With WC, we obtain for Ag2Pd3Sn2 [R3m] a density of states within about 0.2 eV of the Fermi level of 0.315 states/eV per atom.

Calculations on Ru4RhAl5 [P4/m] with r²SCAN yield a density of states within about 0.2 eV of the Fermi level of 0.658 states/eV per atom.

Calculations on TaWCN [P-6m2] with HSE06 yield a density of states within about 0.2 eV of the Fermi level of 0.111 states/eV per atom.

With HISS+SOC, we obtain for LaPt2Ge2 [I4/mmm] (same cell size and shape as LaNi2Ge2) a density of states within about 0.2 eV of the Fermi level of 0.439 states/eV per atom.

With LDA, we obtain for Sn9Si [R3m] a density of states within about 0.2 eV of the Fermi level of 0.069 states/eV per atom.

Calculations on WRu3 [P6_3/mmc] with HSE06 yield a density of states within about 0.2 eV of the Fermi level of 0.852 states/eV per atom.

With PBEsol, we obtain for Ce2O2Te [P-3m1] a density of states within about 0.2 eV of the Fermi level of 2.321 states/eV per atom, a spin polarisation near the Fermi level of 91.86 %, a shear modulus (Hill average) of 53.42 GPa, a Young's modulus (Hill average) of 134.6 GPa, an elastic constant C11 of 158.1 GPa and an elastic constant C12 of 62.98 GPa.

Calculations on Ti4AgAl5 [P4/mmm] with LDA (VWN) yield a density of states within about 0.2 eV of the Fermi level of 0.767 states/eV per atom.

With HSE06, we obtain for Au2AgZn [P4/mmm] a density of states within about 0.2 eV of the Fermi level of 0.233 states/eV per atom and a mean Fermi velocity of 12.90 10⁵ m/s.

With PBEsol, we obtain for YVN2 [R-3m] (same cell size and shape as YTaN2) a density of states within about 0.2 eV of the Fermi level of 0.562 states/eV per atom, a mean Fermi velocity of 2.644 10⁵ m/s, a Drude plasma energy (mean over directions) of 3.203 eV, a Drude plasma energy (in the basal plane) of 3.402 eV, a Drude plasma energy (along c) of 2.762 eV and a resistivity times mean free path, ρλ (mean over directions) of 14.30 10⁻¹⁶ Ω m².

With r2SCAN+SOC, we obtain for La2Ni3Sn [P-6m2] (same cell size and shape as La2Ni3Ge) a density of states within about 0.2 eV of the Fermi level of 0.742 states/eV per atom.

Calculations on CdCu6Si [P-6m2] with r²SCAN yield a density of states within about 0.2 eV of the Fermi level of 0.299 states/eV per atom.